[r2SCAN] ErCoGe (Pnma) (remark: 4f moments left out): magnetic moment per atom = 0.0 Bohr magnetons per atom
[r2SCAN] Ga1 N2 Zr4 (P6_3/mmc, No. 194): cell volume per atom = 16 A^3/atom
[r2SCAN] (111)-oriented Os1 Pa1 surface (Cmcm, No. 63): vacuum work function = 3.7 eV
[HSE06 with spin-orbit coupling] Ag1 Al1 Mg2 Te4 (I-42m, No. 121): overall proportion of VBM spin polarization along one axis from HSE06 = 50 %, CB-edge spin splitting Δc from HSE06 = 0.000 meV, linear spin-splitting coefficient at the conduction band minimum (HSE06) = 0.00 eV Å, Rashba contribution to the spin texture at the conduction band edge (HSE06) = 0.00 %, ΔE_valley (VBM, HSE06) = 0.000 meV, Eg^dir − Eg (HSE06+SOC) = 0.00 eV
[HSE06] Ca7 Cr1 O16 V8 (P1, No. 1): crystal density = 4.53 g/cm³, energy above the convex hull of competing phases = 46 meV atom⁻¹
[r2SCAN+D4] VS2Cl2 (P-1), (100) surface: surface energy = 0.2 J m-2
[r2SCAN+rVV10] Ga4 Ge1 Sb2 Te1 (I-42m, No. 121): elongation of the equilibrium morphology = 1.05, flatness of the equilibrium crystal shape = 1, fraction of the Wulff shape covered by the predominant {hkl} family = 47 %, weighted surface energy γ̄ (Wulff shape) = 0.73 J m-2, formation energy ΔEf for a 5 nm crystallite = -0.052 eV per atom, sphericity (Wulff construction) = 0.94
[r2SCAN] (100)-oriented Bi2 Ni2 Pr1 surface (P4/nmm, No. 129), without spin polarization: surface energy = 0.7 J m-2
[r2SCAN] Hf5 N4 (R-3m, No. 166): elongation of the equilibrium morphology = 1.05, flatness of the equilibrium crystal shape = 1, fraction of the Wulff shape covered by the predominant {hkl} family = 58 %, weighted surface energy γ̄ (Wulff shape) = 1.689 J m-2, formation energy ΔEf for a 5 nm crystallite = -1.489 eV per atom, sphericity (Wulff construction) = 0.85
[r2SCAN] Bi2 La5 O12 (C2/m, No. 12): elastic shear modulus = 47 GPa, Young's modulus E = 124 GPa
[r2SCAN+rVV10] Ge1 Rh1 Te4 (C2/m, No. 12): elongation of the equilibrium morphology = 1.07, flatness of the equilibrium crystal shape = 2.17, fraction of the Wulff shape covered by the predominant {hkl} family = 36 %, weighted surface energy γ̄ (Wulff shape) = 0.42 J m-2, formation energy ΔEf for a 5 nm crystallite = -0.144 eV per atom, sphericity (Wulff construction) = 0.82
[HSE06] Fe11 O12 (P-1, No. 2): highest magnetic moment on any atom = 3.74 μB, μ_0M_s = 0.30 T, ferromagnetic stabilization energy relative to the lowest competing magnetic order = -38 meV per magnetic atom